With r²SCAN, we obtain for In3AlNSb3 [Amm2] (+4.5% shear strain between [010] and [001]) a softest optical mode frequency at q = 0 (negative if unstable) of 37.08 cm-1.
With GGA-PBEsol, we obtain for MgY₂O₄ [Cmce] a softest optical mode frequency at q = 0 (negative if unstable) of -131.2 cm-1, an average electronic part of the relative permittivity of 4.389 and a static refractive index n(0) averaged over directions of 2.095.
Calculations on CsTlSiCl5Br [Imm2] with r²SCAN yield a softest optical mode frequency at q = 0 (negative if unstable) of 18.29 cm-1.
Calculations on Cs₂NaZnF₆ [Fm3̄m] with r²SCAN yield a softest optical mode frequency at q = 0 (negative if unstable) of 80.95 cm-1.